First-principles data

We ran r2SCAN+rVV10 on SrCa4Se5 in C2/m (at 300 K) and found that its lattice thermal conductivity (a) is 8.5 W/(m K), its lattice thermal conductivity (b) is 10 W/(m K) and its lattice thermal conductivity (c) is 8.5 W/(m K). When B4TeO8 in C2/c (at 600 K) is calculated with r2SCAN, the lattice thermal conductivity (a) is 4.8 W/(m K), the lattice thermal conductivity (b) is 4.8 W/(m K) and the lattice thermal conductivity (c) is 5.5 W/(m K). When F2O6P2Pt in P-3 (300 K) is calculated with r2SCAN+rVV10, the lattice thermal conductivity is 7.3 W/(m K), the isotopically pure lattice thermal conductivity is 7.3 W/(m K), the lattice thermal conductivity in 100 nm grains is 4.2 W/(m K), the lattice thermal diffusivity is 3.4 mm²/s, the isochoric heat capacity is 2.17 MJ/(m³ K) and the heat capacity weighted anharmonic linewidth percent of frequency is 1.9. We ran r2SCAN on Al2O3 in Pna21 (at 600 K) and found that its lattice thermal conductivity (a) is 5.9 W/(m K), its lattice thermal conductivity (b) is 4.7 W/(m K) and its lattice thermal conductivity (c) is 4.2 W/(m K). When wurtzite BP in P63mc (300 K) is calculated with r2SCAN, the lattice thermal conductivity (a) is 430 W/(m K), the lattice thermal conductivity (b) is 430 W/(m K) and the lattice thermal conductivity (c) is 350 W/(m K). When BP (F-43m) is measured, the thermal conductivity is 490 W/(m K). When BP (zincblende, F-43m) is measured, the thermal conductivity is 4.6 W/(cm K). We ran r2SCAN+rVV10 on KTbGeS4 in P21 (at 300 K) and found that its lattice thermal conductivity (a) is 1.6 W/(m K), its lattice thermal conductivity (b) is 1.3 W/(m K) and its lattice thermal conductivity (c) is 0.68 W/(m K). When AuCuO4Y2 in P-6m2 (300 K) is calculated with r2SCAN, the lattice thermal conductivity is 11 W/(m K), the isotopically pure lattice thermal conductivity is 11 W/(m K), the lattice thermal conductivity in 100 nm grains is 6.1 W/(m K), the lattice thermal diffusivity is 5.1 mm²/s, the isochoric heat capacity is 2.14 MJ/(m³ K) and the heat capacity weighted anharmonic linewidth percent of frequency is 1.9. When GeO4Ti in I-4m2 (300 K) is calculated with r2SCAN, the lattice thermal conductivity (a) is 24 W/(m K), the lattice thermal conductivity (b) is 24 W/(m K) and the lattice thermal conductivity (c) is 17 W/(m K). We ran r2SCAN+rVV10 on CePtBi in F-43m (at 600 K) and found that its lattice thermal conductivity is 1.4 W/(m K), its isotopically pure lattice thermal conductivity is 1.4 W/(m K), its lattice thermal conductivity in 100 nm grains is 1.1 W/(m K), its lattice thermal diffusivity is 0.88 mm²/s, its isochoric heat capacity is 1.55 MJ/(m³ K) and its heat capacity weighted anharmonic linewidth percent of frequency is 3.1. We ran r2SCAN+rVV10 on CrSbSe4 in C2/m (600 K) (remark: metallic, and in good metals electrons carry most of the heat; the lattice part leaves out scattering by electrons, so may be too high) and found that its lattice thermal conductivity (a) is 1.1 W/(m K), its lattice thermal conductivity (b) is 8.2 W/(m K) and its lattice thermal conductivity (c) is 7.2 W/(m K). We ran r2SCAN on Ta4Ir5Sb5 in I-4 (at 600 K) and found that its lattice thermal conductivity (a) is 6.0 W/(m K), its lattice thermal conductivity (b) is 6.0 W/(m K) and its lattice thermal conductivity (c) is 6.3 W/(m K). We ran r2SCAN on Li3NaSi6 in Pnma (600 K) and found that its lattice thermal conductivity is 1.6 W/(m K), its isotopically pure lattice thermal conductivity is 1.6 W/(m K), its lattice thermal conductivity in 100 nm grains is 1.5 W/(m K), its lattice thermal diffusivity is 0.72 mm²/s, its isochoric heat capacity is 2.27 MJ/(m³ K) and its heat capacity weighted anharmonic linewidth percent of frequency is 5.8.